- TaNbC2 (tantalum niobium carbide) (P-6m2), under an applied pressure of 3 GPa: r2SCAN+rVV10 average volume per atom 11.1 Å³/atom
- In3P2As (Cm), (001) in-plane biaxial strain of -3%: DFT-PBE average volume per atom 26.7 Å³/atom